First-principles data

[r2SCAN+rVV10] Fe4NiGa2 (R-3m), neutral C_{i}, 28-site supercell (remark: doubtful): total magnetic moment per cell = 38.98 μB
[r2SCAN+D3(BJ)-ATM] Ba2HfS4 (P21/m), P substituting for S (site 1 of 3), 1 in 16: total magnetic moment per cell = 1 μB, largest atomic spin magnetic moment = 0.478 μB
[r2SCAN+rVV10] InGa5Al2As8 (R3m), Pb_{Al} (site 1 of 2), 1 out of 6 (remark: doubtful): total magnetic moment per cell = 0.375 μB, largest atomic spin magnetic moment = 0.043 μB
[HISS] La3IrO7 (Cmcm), Pt_{Ir}, 1 out of 4: total magnetic moment per cell = 7 μB, largest atomic spin magnetic moment = 1.299 μB
[GGA-PBEsol] NbWCo6 (P-6m2), Pd_{Co} (site 1 of 2), 1 out of 18 (remark: doubtful): total magnetic moment per cell = 3.677 μB
[DFT-LDA] CrSbSe3 (chromium antimony triselenide) (Pnma), Zn_{Cr}, 1 out of 8: total magnetic moment per cell = 20 μB, largest atomic spin magnetic moment = 3.309 μB
[GGA-PBEsol] delafossite silver indium oxide (R-3m), Ru_{Ag}, 1 out of 7: total magnetic moment per cell = 3.074 μB
[TASK] AtCl3 (Cmc21), O_{Cl} (site 3 of 3), 1 out of 24: total magnetic moment per cell = 1.006 μB, largest atomic spin magnetic moment = 0.422 μB
[GGA-PBEsol] ordered MgS0.2Se0.8 (Immm), Sb_{S}, 1 out of 7: total magnetic moment per cell = 1 μB, largest atomic spin magnetic moment = 0.313 μB
[HSE] fcc iridium (Fm-3m), substitutional Er impurity, 1 in every 27 substituted (remark: doubtful): total magnetic moment per cell = 2.042 μB
[r²SCAN] Co2As2O7 (cobalt pyroarsenate) (P1), neutral F_{i}, 33-site supercell (remark: not the ground state): total magnetic moment per cell = 19 μB, largest atomic spin magnetic moment = 2.806 μB
[GGA-PBEsol] Fe3Ga (Pm-3n), Pb_{Ga}, 1 out of 8 (remark: doubtful): total magnetic moment per cell = 51.67 μB